According to r²SCAN, monoclinic ZrTiGe2Si2(100) surface (C2) (4.4 Å thick) has a density of states within about 0.2 eV of the Fermi level of 0.527 states/eV per atom.
At the PBE+D3(BJ) level, an ultrathin sheet of monoclinic HfSnSe4 (P2/m) (3-layer-thick film) shows a density of states within about 0.2 eV of the Fermi level of 0.229 states/eV per atom.